Computed values

According to ωB97M-V//ωB97X-D3(BJ), the gas-phase dissociative electron attachment e⁻ + SbH2(OtBu) → SbH(OtBu) + H⁻ (remark: not checked against measurements) has a thermochemical reaction threshold ΔE(0 K) of 1.92 eV.